First-principles data

We ran DFT-r2SCAN on V4Ge2C (No. 189) and found that its elastic shear modulus is 105 GPa and its tensile modulus is 261 GPa. When Co2HfAl (Fm-3m) is calculated with DFT-r2SCAN, the elastic shear modulus is 109 GPa and the tensile modulus is 267 GPa.